First-principles data

At the r2SCAN level, Ca3Pd8Ga (R3m) shows an absorptive part of the interband relative permittivity at 3 eV of 10 and an absorptive part of the interband relative permittivity at 5 eV of 5.7.